First-principles data

According to PBEsol, Rb3TaNb2O9 in Cm has a direction-averaged hole mass mh (harmonic mean) of 1.869 m0.
At the PBEsol level, MgCd3S4 in R3m, rhombohedral (under uniaxial strain of +0.8% in the [0001] direction) (remark: doubtful: the differences between the cells may be largely numerical noise or rounding) shows a direction-averaged hole mass mh (harmonic mean) of 0.372 m0.
At the r2SCAN level, rock salt MgO shows a direction-averaged hole mass mh (harmonic mean) of 0.903 m0.
At the PBEsol level, wurtzite AlN (under uniaxial strain of +1% in the [0001] direction) shows a direction-averaged hole mass mh (harmonic mean) of 0.654 m0, an elastic strain energy of 0.999 meV atom⁻¹ and a uniaxial stress (+ tensile, − compressive) of 3.184 GPa.
At the GLLB-SC level, Cu4ICl3 in P-43m, cubic ((111)-plane biaxial strain: -3%, cell clamped out of plane) shows a direction-averaged hole mass mh (harmonic mean) of 0.711 m0.
According to PBE+D3(BJ), BiSeI in Pnma (remark: doubtful) has a direction-averaged hole mass mh (harmonic mean) of 0.583 m0.
According to TPSS, LuPO4 in P6222 (on the lattice of CePO4) has a direction-averaged hole mass mh (harmonic mean) of 3.503 m0.
According to r2SCAN+D3(BJ)-ATM, NbSe2Br2 in C2/m, monoclinic (+2.4% isotropic strain within the (001) plane) (remark: doubtful) has a direction-averaged hole mass mh (harmonic mean) of 1.585 m0.
According to PBEsol, Li3TaO4 in Pmn2_1, orthorhombic (under uniaxial strain of +1% in the [001] direction) (remark: doubtful) has a direction-averaged hole mass mh (harmonic mean) of 3.700 m0.
According to PBE, Ta2O5 in Pmmn, orthorhombic has a direction-averaged hole mass mh (harmonic mean) of 2.268 m0.
At the r2SCAN level, Au2ZnSiS4 in I-42m, tetragonal (at a pressure of 2 GPa) shows a direction-averaged hole mass mh (harmonic mean) of 0.353 m0.
At the PBE level, Si2GeO6 in C222, orthorhombic (-0.8% isotropic strain within the (001) plane) (remark: doubtful) shows a direction-averaged hole mass mh (harmonic mean) of 2.801 m0.